C3 Nb3 Zr1 (No. 160) / r²SCAN / lattice parameter a: 3.179 angstrom / lattice parameter c: 31.22 angstrom / D_calc: 7.401 g/cc / nearest-neighbor distance averaged over all atoms: 2.220 angstrom / distance from zirconium to the closest atom in its first coordination shell: 2.276 angstrom / maximum distance from Zr to its first-shell neighbors: 2.276 angstrom
Co2 La2 Pb1 Si1 (No. 99) / r²SCAN / cell volume per atom: 23.1 Å^3/atom
Ag1 Co1 Ir1 Ni1 (No. 25), -1% uniaxial strain along [010] / r2SCAN+SOC / DOS within ~0.2 eV of EF: 0.886 states/eV per atom / highest spin magnetic moment among all atomic sites: 2.094 μB / maximum on-site orbital magnetic moment (absolute value): 0.108 μB
cubic barium difluoride (No. 225), started as C2/m / GGA-PBEsol / formation energy from the elements: -3.91 eV per atom; vs observed: formation enthalpy -1215 kJ/mol (single crystal, 298 K)
As2 Be3 P1 Rb1 Zn1 (No. 25) / HSE / calculated direct band gap: 1.098 eV / hole effective mass (harmonic mean over directions): 0.292 mₑ
Ag1 S1 Se1 Y1 (No. 35) / GGA-PBEsol / electron effective mass: 0.33 mₑ
C3 Si5 (No. 160), +1% uniaxial strain along [0001] / HSE12s / DOS within ~0.2 eV of EF: 0.151 states/eV per atom
Ga1 Nb6 Pt1 (No. 200), on the lattice of Mo6PtGa / HISS+SOC / calculated band gap: 0.00 eV